Calculated properties

According to DFT (r2SCAN), Sr3MoO6 in R-3 has a net magnetic moment of 0.00 μB per atom.
At the DFT (r2SCAN) level, Li2SiP2 in P-4m2 shows a net magnetic moment of 0.00 μB per atom.
At the r2SCAN+rVV10 level, GaTh3Se3 in Pm-3m shows a net magnetic moment of 0.00 μB per atom.
According to DFT-PBEsol, LiCaAl in Pnma has a net magnetic moment of 0.00 μB per atom.
At the hybrid DFT (HSE06) level, calcium plumbate (Ca2PbO4) in Pbam shows a net magnetic moment of 0.00 μB per atom.
According to hybrid DFT (HSE06), KSi2N3 in Cc has a net magnetic moment of 0.00 μB per atom.
According to DFT (LDA), LaGaAl in P-6m2 has a net magnetic moment of 0.00 μB per atom.
According to DFT (r2SCAN), Zr3Tc3Si2B in P-62m has a net magnetic moment of 0.00 μB per atom.
According to r2SCAN+rVV10, RaOs2B2 in I4/mmm has a net magnetic moment of 0.00 μB per atom.
According to DFT (r2SCAN), Li2Al3 in I41/amd has a net magnetic moment of 0.00 μB per atom.
According to DFT (r2SCAN), Zr3NbC2N2 in R-3m has a net magnetic moment of 0.00 μB per atom.
At the DFT (r2SCAN) level, Ti2Ta2O in C2/m shows a net magnetic moment of 0.00 μB per atom.
At the r2SCAN+rVV10 level, Zn2F5 in Cmmm shows a net magnetic moment of 0.00 μB per atom.
According to DFT (r2SCAN), alpha-sodium aluminate in R-3m has a net magnetic moment of 0.00 μB per atom.
At the DFT (r2SCAN) level, CdSbAsO6 in P312 shows a net magnetic moment of 0.00 μB per atom.
According to r2SCAN+rVV10, Cs2Mg4In2P3 in I4/mmm has a net magnetic moment of 0.00 μB per atom.